Simulation summary

We ran r²SCAN on B substituting for C in Ti3AlC2 in P63/mmc (1 in 16) and found that its DOS near E_F (about ±0.4 eV) is 0.305 states/eV per atom.
When ScPd6PbGe in P-6, no. 174 is calculated with WC, the DOS near E_F (about ±0.4 eV) is 0.346 states/eV per atom.